{"compound": "Cu₄GaAl intermetallic", "space_group": "C2/m, No. 12", "method": "r2SCAN", "nearest neighbours (Cu–Cu) [Å]": 2.54, "nearest neighbours (Cu–Al) [Å]": 2.55, "nearest neighbours (Cu–Ga) [Å]": 2.56}
{"compound": "BaCN2", "space_group": "R-3m", "method": "r2SCAN", "electrons per atom (filled shells, Ba 5p)": 6.0, "band centre from the valence band top (filled shells, Ba 5p) [eV]": -11.50, "electrons per atom (filled shells, C 2p)": 2.0, "band centre from the valence band top (filled shells, C 2p) [eV]": -4.34, "electrons per atom (filled shells, N 2p)": 4.2, "band centre from the valence band top (filled shells, N 2p) [eV]": -2.63}
{"compound": "Ti₄InC₂S", "space_group": "P6̄m2, No. 187", "method": "r2SCAN", "elastic constant (C11) [GPa]": 331, "elastic constant (C12) [GPa]": 76.7, "elastic constant (C13) [GPa]": 72.8, "elastic constant (C33) [GPa]": 304, "elastic constant (C44) [GPa]": 115}
{"compound": "Mg3CuAg2", "space_group": "P4/mmm", "method": "r2SCAN", "states at the Fermi level [per eV per atom]": 0.26}
{"compound": "Sc4SnAsTe2", "space_group": "P2/m", "method": "r2SCAN", "states at the Fermi level per eV per atom of its element (Te 5p)": 0.058}
{"compound": "NbRh₅Ge (niobium rhodium germanide)", "space_group": "P4/mmm, No. 123", "method": "r2SCAN", "unscreened plasma energy of free electrons [eV]": 4.79, "least unscreened plasma energy over polarisations [eV]": 4.63, "lowest plasmon [eV]": 22.08, "sunlight absorbed by an opaque piece [%]": 39, "daylight through a 10 nm film [%]": 13, "width of hyperbolic range [eV]": 0.00}
{"compound": "K3Na8Fe(NO3)2(SO4)6·6H2O", "space_group": "R-3", "method": "r2SCAN+U+rVV10", "energy above hull [meV/atom]": 0.0, "density [g/cm³]": 2.35, "experimental value": "density 2.287 g/cm³ (ungemachite, measured specific gravity)"}
{"compound": "monoclinic KGdW₂O₈", "method": "r2SCAN", "electron density of states mass [m_e]": 6.4, "effective density of conduction states at 300 K [per cm³]": 4e+20, "distance to the next conduction band of its spin [eV]": 0.11, "hole mass [m_e]": 6.4, "hole density of states mass [m_e]": 13, "effective density of valence states at 300 K [per cm³]": 1.1e+21}